[r²SCAN] Ge (Fd-3m), As substituting for Ge at the 90° Shockley partial, Burgers vector 1/6⟨112⟩, line along ⟨110⟩, glide plane (111), core structure: glide set, with the single-period reconstruction, one defect per 16.1 Å of line: shortest bond length of As at the dislocation core in the -1 charge state = 2.46 Å, Löwdin atomic charge of As at the dislocation core (defect charge state -1) = -0.03 e, distance r from the core center, most stable site, charge state -1 = 1.2 Å, excess Voronoi volume of its most stable site in the clean dislocation core, for charge state -1 = 0.8 %
[r²SCAN] GaP (F-43m), substitutional As on the Ga site at the P-core 30° Shockley partial, Burgers vector 1/6⟨112⟩, line along ⟨110⟩, glide plane (111), core structure: glide set, with its core atoms paired along the line, one defect per 15.4 Å of line: shortest bond length of As at the dislocation core in the 0 charge state = 2.42 Å, Löwdin atomic charge of As at the dislocation core (defect charge state 0) = 0.24 e, distance r from the core center, most stable site, charge state 0 = 1.6 Å, excess Voronoi volume of its most stable site in the clean dislocation core, for charge state 0 = 9.5 %